DFT results

| formula | symmetry | system | theory | remark | V/N [A^3/atom] |
|---|---|---|---|---|---|
| ordered Cd$_{0.25}$Hg$_{0.25}$Zn$_{0.5}$Se | P$\bar{4}$2m, #111 | - | r2SCAN+D3(BJ)+SOC | - | 25.3 |
| Nb$_3$N$_2$ | R$\bar{3}$c, #167 | - | DFT (r2SCAN) | - | 12.4 |
| Nb$_3$V$_3$C$_5$N | P4/mmm, #123 | - | hybrid DFT (HSE06) | - | 9.9 |
| LaO | Fddd, #70 | - | DFT (r2SCAN) | - | 25.4 |
| ordered Sc$_{0.25}$Ga$_{0.5}$Al$_{0.25}$N | Amm2, #38 | uniaxial strain ∥ [100]: +1.5% | MACE-MPA-0 (machine-learned potential) | - | 12.2 |
| V$_2$SiMoC$_4$ | P3m1, #156 | - | DFT-PBEsol | - | 11.3 |
| Ti$_6$Nb$_2$MoNi$_3$ | Cmmm, #65 | - | DFT-PBEsol | doubtful: it relaxed to a cell whose proportions differ from the given one's by over 8% | 14.7 |
| PdCo8 | I4/mmm | - | DFT (r2SCAN) | - | 11.3 |
| ordered Cd$_{0.25}$Zn$_{0.75}$Se | P$\bar{4}$3m, #215 | - | DFT (r2SCAN) | - | 24.2 |
| SnSi3O8 | P-4 | - | rigid-ion Morse (force field) | doubtful | 19.6 |
| CeOHI | R$\bar{3}$m, #166 | - | HSE06+D3(BJ) | - | 17.2 |
| Mg5PdGa | P4/mmm | - | BLYP | - | 21.2 |
| AgHg$_2$BSe$_4$ | I$\bar{4}$, #82 | under biaxial strain of +0.8% in the (001) plane | DFT-PBEsol | - | 23.6 |
| CsTlCu2Br4 | I222 | - | DFT (r2SCAN) | - | 34.9 |
| Mg2Cu3Si | R-3m | - | r2SCAN+D3(BJ)-ATM | - | 13.8 |
| W$_2$SiC | Imm2, #44 | - | DFT (r2SCAN) | - | 12.8 |